Task: estimate the DFT (PBE) result for the (11-20) surface of ZnSiN2 (R-3m) (5.6 Å film) (remark: doubtful: it includes the strain energy of another functional's geometry).
Answer: surface formation energy 1.21 J/m2

Q: What does PBE+SOC give for the (100) surface of epsilon-HfH2 (I4/mmm) (5.2 Å film)?
A: The surface formation energy is 1.84 J/m2.

Task: estimate the DFT-LDA result for the (100) surface of Ni2GeSi (P21) (4.6 Å film) (remark: doubtful: it includes the strain energy of another functional's geometry).
Answer: surface formation energy 1.15 J/m2

Task: estimate the RPBE result for the (11-20) surface of In2AlNP2 (P3m1) (5.8 Å film) (remark: doubtful: it includes the strain energy of another functional's geometry).
Answer: surface formation energy 0.58 J/m2

Q: What does DFT-LDA give for the (11-20) surface plane of AlGaNP (P3m1) (10.6 Å thin film) (remark: doubtful: it includes the strain energy of another functional's geometry)?
A: The surface formation energy is 0.49 J/m2.

Task: estimate the MS2 result for the (110) surface of zinc-blende GaP (F-43m) (7.7 Å film) (remark: doubtful: it includes the strain energy of another functional's geometry).
Answer: surface formation energy 0.87 J/m2
In experiments on the (110) surface of GaP (F-43m), the surface energy is 1.9 J/m² (zinc-blende, (110) face).

Task: estimate the LDA+SOC result for the (100) surface plane of Te<sub>2</sub>Se (C2) (18.0 Å thin film) (remark: doubtful: it includes the strain energy of another functional's geometry).
Answer: surface formation energy 0.31 J/m2

Q: What does DFT (PBE) give for the (10-10) surface plane of AlTiC<sub>2</sub> (R-3m) (3.6 Å thin film)?
A: The surface formation energy is 1.53 J/m2.

Q: What does DFT-LDA give for the (100) surface of YTiGe (P4/nmm) (10.0 Å film) (remark: doubtful: it includes the strain energy of another functional's geometry)?
A: The surface formation energy is 1.84 J/m2.

Q: What does DFT (PBEsol) give for the (100) surface plane of rutile vanadium dioxide (P4<sub>2</sub>/mnm) (11.3 Å thin film)?
A: The surface formation energy is 0.70 J/m2.

Q: What does SevenNet-l3i5 (machine-learned potential) give for the (001) surface plane of orthorhombic molybdenum digermanide (8.5 Å thin film)?
A: The surface formation energy is 1.86 J/m2.

Task: estimate the SevenNet-0 (machine-learned potential) result for the (111) surface plane of NiMo<sub>3</sub> (Pm-3m) (4.4 Å thin film).
Answer: surface formation energy 2.04 J/m2

Task: estimate the DFT (PBE) result for the (11-20) surface plane of GaInNSb (P3m1) (7.7 Å thin film).
Answer: surface formation energy 0.18 J/m2

Q: What does DFT (PBE) give for the (010) surface plane of marcasite chromium diantimonide (3.4 Å thin film) (remark: not the ground state)?
A: The surface formation energy is 0.67 J/m2.

Task: estimate the DFT-LDA result for the (0001) surface plane of SnCu<sub>3</sub> (P6<sub>3</sub>/mmc) (4.3 Å thin film) (remark: doubtful: it includes the strain energy of another functional's geometry).
Answer: surface formation energy 1.29 J/m2

Q: What does DFT (PBEsol) give for the (110) surface plane of B2 LiMg (14.5 Å thin film)?
A: The surface formation energy is 0.74 J/m2.